Simulation summary

1. clean (110) facet of W, reaction H2 → H* + H*, 1.13 nm² surface unit cell: optB88-vdW//r²SCAN+rVV10 (remark: r2SCAN+rVV10 missed its lab check on barriers; the adsorbed molecule has a nearly broken bond) activation energy from the adsorbed state 0.05 eV
2. H-covered Ge(111), neutral C atom on Ge's site, surface cell area 1.25 nm²: r²SCAN+rVV10 (remark: this method missed its lab check) segregation energy from the eighth atomic layer to the top atomic layer (negative if favourable) -1.23 eV, segregation energy from the eighth atomic layer to the second atomic layer (negative if favourable) -0.54 eV, segregation energy from the eighth atomic layer to the third atomic layer (negative if favourable) -0.26 eV, segregation energy from the eighth atomic layer to the fourth atomic layer (negative if favourable) -0.06 eV
3. Al substituting for Cu at the coincidence interface of Al-terminated θ-CuAl2(001) with Ti(0001), 1 antisite per 1.08 nm², 3:15 surface-cell coincidence, twist 15°, Ti strain 0.1% and -3.6%: r2SCAN (remark: this method missed its lab check; an idealized interface, with no sites tried inside the Ti; the partner has distorted; the host has moments that may be an artifact; the interface was relaxed in a higher electronic state; the conductor would break within itself first) per-antisite change in W_sep, Rice–Wang, antisite on the Ti fracture surface (embrittling if negative) 0.32 eV, change in the work of separation per area (antisite atom on the Ti fracture surface) 0.05 J/m²
4. alpha-quartz SiO2 (P3221), Au on Si's site, net spin 1 μB at charge -2 and 0 μB at charge -3, in a metastable form at charge -2: HSE06 (remark: an unsure charge correction; such energies were too low in their lab check) vertical photoionization energy for electron emission from charge state -3 2.58 eV, vertical transition energy for radiative hole capture, initial charge state -3 5.24 eV
5. monoclinic InGaZnO₄ (P2/m, #10), O interstitial, ordered-cation model, N↑ − N↓ equivalent to 1 μB at q = +1 and 0 μB at q = 0: HISS (remark: such values missed their lab check) 0 K emission peak width (FWHM) for capture of a CBM electron by the +1 charge state 0.60 eV
6. amorphous In-Ga-Zn oxide (In:Ga:Zn = 2:1:1), O atom (bonded to 2 In and 2 Zn; 3.81 Å from the defect) at interstitial H (charge +1; as a hydroxyl; nearest metals Zn at 2.5 Å, In at 2.6 Å, In at 2.7 Å, In at 2.9 Å and In at 3.2 Å): LAK on r²SCAN geometries (remark: such values missed their lab check; a learned potential made the glass) ¹⁷O QCC (C_Q) 2.13 MHz
7. a free-standing (011) film of 8 cation layers cut from polar orthorhombic (Pca21) HfO2, polar axis c, with 4 H2O taken up on each face and 1 × (H⁺ taken off on the positive face and H⁺ added on the negative face) per 37 Å² cell: r²SCAN+rVV10 (remark: the same calculation in HSE06 missed its lab check; some molecules are loosely bound and turn easily; sensitive to the arrangement of H; the k-mesh can miss a band edge) ionisation energy I from bulk Ev at the surface with positive bound charge 7.12 eV, ionisation energy from the bulk band edge (polarisation's negative face) 5.54 eV
8. the gas-phase dissociative electron attachment e⁻ + WF2Cl → WFCl⁻ + F: B2GP-PLYP-D3(BJ)//ωB97X-D3(BJ) (remark: not checked against measurements; a ground state's spin is unsure) thermodynamic energy threshold E_thr at 0 K 3.92 eV
9. Al-terminated B32 LiAl(111) with a flat, clean surface, cut with its top layer 0.92 Å above the next (Li) layer, primitive surface cell: LAK + Boltzmann transport (remark: the same calculation in r2SCAN missed its lab check on pure metals) diffuse scattering fraction 1 - p (0 for specular scattering) 0.734, (ρ − ρ_bulk)·d per surface of a thick film 71.21 μΩ cm nm, drift-momentum loss fraction 1 − p on electron scattering, as calculated before relaxation (specular = 0) 0.740, (ρ − ρ_bulk)·d per surface of a thick film in the fully diffuse limit 97.07 μΩ cm nm
10. gas-phase reaction GaMe2(OH) → GaMe2 + OH: r²SCAN-D4//PBE0-D3(BJ) (remark: not checked against measurements) reaction enthalpy for bond cleavage at 298 K 443.2 kJ mol⁻¹
11. CH₃NCH adsorbate on Al-terminated γ-TiAl (110): rev-vdW-DF2 net charge of the adsorbed species by Bader analysis -1.95 e, ΔΦ (after minus before adsorption) at one adsorbate per 1.37 nm² -0.31 eV, highest harmonic wavenumber of the adsorbate 2964 1/cm
12. Al-for-Si substitution at the β-Si₃N₄(0001)/Si-terminated CoSi₂(111) CSL interface, 1 solute per 0.49 nm², 4:1 surface unit cell match, twist angle 0°, Si₃N₄ strain -1.2% and -1.2%: PBEsol (remark: the same calculation in r2SCAN missed its lab check; an idealized interface, with no sites tried inside the Si3N4; the fracture surfaces are metastable) solute-induced change in the work of separation per solute atom in the Rice-Wang model, solute on the CoSi₂ side after fracture (negative = embrittling) 0.21 eV